At the MACE-MPA-0 (machine-learned potential) level, Cd3HgSTe3 [No. 160] shows a formation energy per atom of -0.26 eV per atom.
According to r²SCAN+rVV10, Nb4CrCuB4 [P4/m] has a formation energy per atom of -0.63 eV per atom.